Computed values

## (101)-oriented Sc2Mg2AgAu2Zn surface (No. 115), outermost layer half a plane of AgZn, subsurface 2 Sc and, on the other side, outermost layer half a plane of AgZn, subsurface 2 Mg
DFT-r2SCAN results
average surface energy: 1.27 J/m2
azimuthally averaged mean surface stress (tensile > 0): 1.3 N/m

## CsPd2Bi2 (C2/m)
r2SCAN+rVV10 results
V/N: 30.6 Å³ per atom

## WSe2 (tungsten diselenide) (No. 187)
DFT-HSE06 results
calculated 1L band gap: 2.02 eV

## (010)-oriented ordered Mg0.5Zn0.5S surface (No. 33), outermost layer MgZnS2, subsurface MgZnS2, pattern: 2 of 2 that end so
DFT-r2SCAN results
surface relaxation Δz of the outer S atoms (relative to the slab center, outward positive): 0.10 Å
surface relaxation Δz of the outer Zn atoms (relative to the slab center, outward positive): -0.44 Å
surface relaxation Δz of the outer Mg atoms (relative to the slab center, outward positive): -0.34 Å

## (101)-oriented Mn6Ga2C surface (No. 123), outermost layer half a plane of Mn, subsurface MnGa
DFT-r2SCAN results
average surface energy: 1.77 J/m2
azimuthally averaged mean surface stress (tensile > 0): 1.2 N/m

## Pd1−xCux (x = 0.746) (No. 225), statistically disordered mixed crystal
DFT-r2SCAN results
formation energy from the elements: -0.07 eV per atom

## (31-1)-oriented Sr2PdIrO6 surface (No. 12), outermost layer O, subsurface O, O and Sr2PdIr, from the bulk band edges
DFT-r2SCAN results
E_vac − E_VBM: 5.16 eV

## Mg3N2 (magnesium nitride) (No. 167), (0001) facet, outermost layer N, subsurface 3 Mg, from the bulk band edges
DFT-r2SCAN results
conduction band minimum below the vacuum level: 3.55 eV

## alpha-aluminium oxide (No. 167), phosphorus at the aluminum position, in the growth environment that most promotes this defect
r2SCAN with HSE06 band edges results
remark: further charges may be stable
formation energy (EF = Eg/2): 3.70 eV

## zinc-blende gallium(III) nitride (No. 216), carbon at the nitrogen position
r2SCAN with HSE06 band edges results
remark: further charges may be stable
acceptor ionization energy (0/−1): 1.20 eV
Ec − ε(0/−1): 1.80 eV
observed: GaN (cubic, F-43m): defect level above the valence band = 215 meV (film, for C, shallow acceptor, C on N site, temperature-dependent photoluminescence)

## zinc-blende cadmium telluride, tellurium self-interstitial
r2SCAN+rVV10 with HSE06 band edges results
PL band width W(300 K) for electron capture by the +1 state: 0.22 eV

## (10-12)-oriented La2PtAs2 surface (No. 194), outermost layer La, subsurface half a plane of Pt and As
r2SCAN+rVV10 results
surface relaxation Δz of the outer La atoms (relative to the slab center, outward positive): -0.28 Å

## IrSbSe4 (C2/m), (100) surface, ending in Se over Se and IrSb
r2SCAN+rVV10 results
surface energy γ: 0.16 J/m2

## HoIrIn (P-62m), (10-10) surface, ending in Ho over Ir
DFT-r2SCAN results
surface relaxation Δz of the outer Ho atoms (relative to the slab center, outward positive): -0.23 Å

## Ti3Ge (I-4), dilute As solute
DFT-r2SCAN results
remark: it replaces Ge; with a chemical potential of -2.01 eV for the replaced atom
ΔH_sol (elemental solute reference): -3.05 eV

## argutite (germanium oxide), silicon at the germanium position complexed with nitrogen at the oxygen position
PBE0 results
remark: N_O–Si_Ge(+4) has rearranged away from the named sites
ε(+4/0) − Ev: 1.19 eV